[r2SCAN+rVV10] α-cristobalite SiO2(101) slab bearing 4.9 single silanols (≡Si-OH) per square nanometer of surface, band of the bend of OH bonded to Si (mixed with the Si-O stretch of OH bonded to Si; motion of the slab's own bonds; the 3rd highest in wavenumber of 3 such; one mode per cell) at the reacting site after the step O-H* + Mo(NtBu)2(NMe2)2 → O-Mo(NtBu)2(NMe2)* + HNMe2, in-plane cell area of 1.6 nm² (remark: the product may have lower forms): participation of the named motion in the band = 57 %